Computed values

## InGaSe2 [R3m], sheet, 1 layer
revPBE+D3(BJ) results
remark: doubtful
VBM depth below vacuum: 5.8 eV

## Al₆Ga₄InScN₁₂ [P1]
MACE-MPA-0 (machine-learned potential) results
V/N: 12 A^3/atom

## palladium telluride PdTe₂ [Pa3̄], (111) slab, d_slab = 3.8 Å
MACE-MPA-0 (machine-learned potential) results
surface energy γ: 0.4 J/m²

## hafnium zirconium nitride Hf₃ZrN₄ [Pm3̄m]
PBE results
mass density: 11.97 g cm⁻³
mean nearest-neighbor separation: 2.279 Å
lattice parameter a: 4.558 Å
mean separation ⟨d⟩ between hafnium and its 6 closest neighbors: 2.279 Å
mean separation ⟨d⟩ between zirconium and its 6 closest neighbors: 2.279 Å

## B2 FeCo [Pm3̄m], (110) slab, d_slab = 8.0 Å
revPBE results
average DOS within approximately ±0.2 eV of the Fermi level: 0.618 states/eV per atom
spin polarization ratio near the Fermi energy: -60.28 %
maximum local spin moment: 2.901 μB

## cubic GaAs, (110) slab, d_slab = 22.0 Å
PBE+D3(BJ) results
E_vac − E_CBM: 4.1 eV
measured: electron affinity = 4.07 eV (single crystal, (110) face, photoelectric threshold minus gap)

## yttrium scandium nitride YSc₂N₃ [P2/m], N-site O (site 4 of 4), 1 of 12 replaced
r2SCAN results
substitution energy: -3.0 eV

## indium aluminum arsenide InAlAs₂ [P3m1]
MS2 results
computed band gap: 1.0 eV